With RPBE//rev-vdW-DF2, we obtain for the conversion of adsorbed N₂O to adsorbed NO plus adsorbed nitrogen on Ru(0001) covered beforehand by 1.3 hfac per nm² (1.59 nm² cell, hfac: hexafluoroacetylacetonate) (remark: not checked against measurements) a reaction energy (each species adsorbed separately) of -2.37 eV.
With DD-PBE0 on HSE06 geometries, we obtain for the Ti–N complex (Ti_Hf–Nᵢ) in monoclinic HfO₂ (P2₁/c) (charge +2, spin 1/2, about C1 symmetry, nucleus: Hf with 7 O at 2.06 to 2.28 Å and 1 N at 2.43 Å, 2.43 Å from the atom with the most spin) (remark: the isotropic part lacks core polarization) an isotropic ¹⁷⁷Hf hyperfine coupling a of -7.27 MHz and an axial ¹⁷⁷Hf hyperfine coupling b (A∥ = a + 2b) of -0.57 MHz.